Compound, System, Theory, Remark, Work function φ [eV]
InFe3O4Cl4, sheet, PBE, not the ground state, 6.44